DFT (r2SCAN) predicts that YHfCu2Ga2 (space group P-6m2, No. 187) has a principal component of the electric field gradient at the yttrium site of -6.45 ×10²¹ V/m², an Y quadrupolar asymmetry parameter η_Q of 0.00, a principal component of the electric field gradient at the hafnium site of -4.46 ×10²¹ V/m², a Hf quadrupolar asymmetry parameter η_Q of 0.00, an abs(C_Q) for Hf of 363 MHz and a highest nuclear quadrupole resonance frequency of hafnium of 77.8 MHz. r2SCAN+rVV10 gives NaCd2GaTe4 (space group I-42m, No. 121) a principal component of the electric field gradient at the sodium site of 0.78 ×10²¹ V/m², a Na quadrupolar asymmetry parameter η_Q of 0.00, an abs(C_Q) for Na of 1.97 MHz, a highest nuclear quadrupole resonance frequency of sodium of 0.985 MHz, a principal component of the electric field gradient at the cadmium site of 3.07 ×10²¹ V/m² and a Cd quadrupolar asymmetry parameter η_Q of 0.00. DFT (r2SCAN) predicts that HfVB3 (space group Cmcm, No. 63) has a principal component of the electric field gradient at the hafnium site of 7.08 ×10²¹ V/m², a Hf quadrupolar asymmetry parameter η_Q of 0.89, an abs(C_Q) for Hf of 577 MHz, a highest nuclear quadrupole resonance frequency of hafnium of 113 MHz, a principal component of the electric field gradient at the vanadium site of -4.45 ×10²¹ V/m² and a V quadrupolar asymmetry parameter η_Q of 0.69. DFT (r2SCAN) predicts that BaPd4Sn12 (space group Im-3, No. 204) has a principal component of the electric field gradient at the barium site of 0.00 ×10²¹ V/m², a principal component of the electric field gradient at the palladium site of 0.62 ×10²¹ V/m², a Pd quadrupolar asymmetry parameter η_Q of 0.00, an abs(C_Q) for Pd of 9.95 MHz, a highest nuclear quadrupole resonance frequency of palladium of 2.99 MHz and a principal component of the electric field gradient at the tin site of 10.8 ×10²¹ V/m². r2SCAN+rVV10 gives LiH2At (space group Cmcm, No. 63) a principal component of the electric field gradient at the lithium site of 0.037 ×10²¹ V/m², a Li quadrupolar asymmetry parameter η_Q of 0.27, an abs(C_Q) for Li of 0.036 MHz, a highest nuclear quadrupole resonance frequency of lithium of 0.018 MHz, a principal component of the electric field gradient at the hydrogen site of 3.23 ×10²¹ V/m² and a H quadrupolar asymmetry parameter η_Q of 0.01. r2SCAN+rVV10 predicts that C12H33F12N6NaO12Si2 (space group P-1, No. 2) has a principal component of the electric field gradient at the sodium site of 0.63 ×10²¹ V/m², a Na quadrupolar asymmetry parameter η_Q of 0.83, an abs(C_Q) for Na of 1.57 MHz, a highest nuclear quadrupole resonance frequency of sodium of 0.872 MHz, a principal component of the electric field gradient at the silicon site of -0.21 ×10²¹ V/m² and a Si quadrupolar asymmetry parameter η_Q of 0.74. r2SCAN+U predicts that RbFeSi3O8 (space group P-1) has a principal component of the electric field gradient at the rubidium site of -4.72 ×10²¹ V/m², a Rb quadrupolar asymmetry parameter η_Q of 0.51, an abs(C_Q) for Rb of 15.2 MHz, a highest nuclear quadrupole resonance frequency of rubidium of 7.95 MHz, a principal component of the electric field gradient at the iron site of -2.83 ×10²¹ V/m² and a Fe quadrupolar asymmetry parameter η_Q of 0.11. DFT (r2SCAN) gives LaTaN3 (space group C2/m, No. 12) a principal component of the electric field gradient at the lanthanum site of -8.99 ×10²¹ V/m², a La quadrupolar asymmetry parameter η_Q of 0.68, an abs(C_Q) for La of 44.8 MHz, a highest nuclear quadrupole resonance frequency of lanthanum of 9.13 MHz, a principal component of the electric field gradient at the tantalum site of 12.7 ×10²¹ V/m² and a Ta quadrupolar asymmetry parameter η_Q of 0.31. r2SCAN+rVV10 gives C13SbN2H11Br2 (space group Cm, No. 8) a principal component of the electric field gradient at the nitrogen site of -5.25 ×10²¹ V/m², a N quadrupolar asymmetry parameter η_Q of 0.09, an abs(C_Q) for N of 2.59 MHz, a highest nuclear quadrupole resonance frequency of nitrogen of 2.00 MHz, a principal component of the electric field gradient at the antimony site of -70.3 ×10²¹ V/m² and a Sb quadrupolar asymmetry parameter η_Q of 0.06. DFT (r2SCAN) gives BiTi2TaO8 (space group C2/m, No. 12) a principal component of the electric field gradient at the bismuth site of -14.0 ×10²¹ V/m², a Bi quadrupolar asymmetry parameter η_Q of 0.04, an abs(C_Q) for Bi of 143 MHz, a highest nuclear quadrupole resonance frequency of bismuth of 23.8 MHz, a principal component of the electric field gradient at the titanium site of 6.93 ×10²¹ V/m² and a Ti quadrupolar asymmetry parameter η_Q of 0.22. DFT (r2SCAN) predicts that Pt9CuSb2 (space group P4/mmm, No. 123) has a principal component of the electric field gradient at the copper site of 1.81 ×10²¹ V/m², a Cu quadrupolar asymmetry parameter η_Q of 0.00, an abs(C_Q) for Cu of 9.62 MHz, a highest nuclear quadrupole resonance frequency of copper of 4.81 MHz, a principal component of the electric field gradient at the antimony site of 0.80 ×10²¹ V/m² and a Sb quadrupolar asymmetry parameter η_Q of 0.00. r2SCAN+rVV10 predicts that MgHgSeS (space group R3m, No. 160) has a principal component of the electric field gradient at the magnesium site of 0.55 ×10²¹ V/m², a Mg quadrupolar asymmetry parameter η_Q of 0.00, an abs(C_Q) for Mg of 2.64 MHz, a highest nuclear quadrupole resonance frequency of magnesium of 0.791 MHz, a principal component of the electric field gradient at the selenium site of -6.94 ×10²¹ V/m² and a Se quadrupolar asymmetry parameter η_Q of 0.00. DFT (r2SCAN) gives Y3Ni7Rh2 (space group R-3m) a principal component of the electric field gradient at the rhodium site of -2.25 ×10²¹ V/m² and a Rh quadrupolar asymmetry parameter η_Q of 0.00. DFT (r2SCAN) gives TiRh5Ga4 (space group P4/mmm, No. 123) a principal component of the electric field gradient at the titanium site of 0.13 ×10²¹ V/m², a Ti quadrupolar asymmetry parameter η_Q of 0.00, an abs(C_Q) for Ti of 0.792 MHz and a highest nuclear quadrupole resonance frequency of titanium of 0.170 MHz. DFT (r2SCAN) predicts that strontium zinc oxysulfide (SrZnOS) (space group P2_12_12_1, No. 19) has a principal component of the electric field gradient at the sulfur site of 6.57 ×10²¹ V/m², a S quadrupolar asymmetry parameter η_Q of 0.77, an abs(C_Q) for S of 11.0 MHz and a highest nuclear quadrupole resonance frequency of sulfur of 6.04 MHz. DFT (r2SCAN) predicts that MgFePd2 (space group P4/mmm, No. 123) has a principal component of the electric field gradient at the magnesium site of -0.55 ×10²¹ V/m², a Mg quadrupolar asymmetry parameter η_Q of 0.00, an abs(C_Q) for Mg of 2.65 MHz, a highest nuclear quadrupole resonance frequency of magnesium of 0.795 MHz, a principal component of the electric field gradient at the iron site of -1.72 ×10²¹ V/m² and a Fe quadrupolar asymmetry parameter η_Q of 0.00. r2SCAN+U predicts that Cu3Mo2O8(OH)2 (space group P-1, No. 2) has a principal component of the electric field gradient at the molybdenum site of -2.74 ×10²¹ V/m², a Mo quadrupolar asymmetry parameter η_Q of 0.38, an abs(C_Q) for Mo of 1.46 MHz, a highest nuclear quadrupole resonance frequency of molybdenum of 0.425 MHz, a principal component of the electric field gradient at the hydrogen site of 3.90 ×10²¹ V/m² and a H quadrupolar asymmetry parameter η_Q of 0.01. DFT (r2SCAN) predicts that Zr2RuRh (space group P4/mmm, No. 123) has a principal component of the electric field gradient at the zirconium site of 0.88 ×10²¹ V/m², a Zr quadrupolar asymmetry parameter η_Q of 0.00, an abs(C_Q) for Zr of 3.73 MHz, a highest nuclear quadrupole resonance frequency of zirconium of 1.12 MHz, a principal component of the electric field gradient at the ruthenium site of 0.91 ×10²¹ V/m² and a Ru quadrupolar asymmetry parameter η_Q of 0.00. DFT (r2SCAN) predicts that La3Y2TaN6 (space group C2/m, No. 12) has a principal component of the electric field gradient at the yttrium site of 4.01 ×10²¹ V/m², an Y quadrupolar asymmetry parameter η_Q of 0.22, a principal component of the electric field gradient at the tantalum site of 6.81 ×10²¹ V/m², a Ta quadrupolar asymmetry parameter η_Q of 0.50, an abs(C_Q) for Ta of 522 MHz and a highest nuclear quadrupole resonance frequency of tantalum of 109 MHz.